Within HSE03, Pt_Co in Ru2IrCo (space group P-6m2) (12.5% Pt) (remark: doubtful: the cells may be in different spin or electronic states, so their differences needn't come from the stated change) is found to have a spin polarisation near the Fermi level of -1.08 % and a net spin moment of the cell of 19.51 μB.
Cd substituting for Zn in Mg5ZnO6 (space group R32) (1 in 4) was studied in hybrid DFT (HSE06) (remark: doubtful: it includes the strain energy of another functional's geometry), where its substitution energy equals 1.48 eV.
Sc6MgZnO2 (space group Fm-3m) was studied in DFT (r2SCAN), where its energy of formation equals -1.43 eV/atom.
The (10-10) facet of ScTiIr (space group P-62m) (15.0 Å film) was studied in r2SCAN+SOC, where its density of states within about 0.2 eV of the Fermi level equals 1.034 states/eV per atom.
Pd4AuCu (space group P4/mmm) was studied in HSEsol, where its calculated band gap equals 0.00 eV.
Ag substituting for Au in delta-AuSn (space group P63/mmc) (4.17% Ag) was studied in hybrid DFT (HSE06) (remark: doubtful), where its density of states within about 0.4 eV of the Fermi level equals 0.374 states/eV per atom.
RbNaSe (space group P4/nmm) was studied in PBEsol+D3(BJ), where its hole mass (harmonic mean over directions) equals 1.168 m_e.
Neutral Sr_i in Sr3MoO6 (space group R-3) (40-atom cell) was studied in AM05, where its calculated widest gap near the Fermi level equals 2.458 eV and its calculated gap between filled and empty levels equals 0.038 eV.
Mg_Bi in a sheet of BiSb3S3Te3 (1 in 4) was studied in hybrid DFT (HSE06), where its calculated widest gap near the Fermi level equals 0.921 eV, its calculated gap between filled and empty levels equals 0.000 eV and its largest spin moment on one atom equals 0.068 μB.
Sc3Hf2Ti3N8 (space group C2/m) was studied in SevenNet-0 (machine-learned potential), where its transverse speed of sound in a polycrystal equals 3.992 km/s and its elastic Debye temperature equals 599.6 K.
Within HSE12s, the (010) facet of HfZrW2C4 (space group C2/m) (7.9 Å film) is found to have a work function of 3.62 eV.
Within v2-sregTM, La2Nb2O5S2 (space group I4/mmm) is found to have a density of states within about 0.4 eV of the Fermi level of 0.366 states/eV per atom.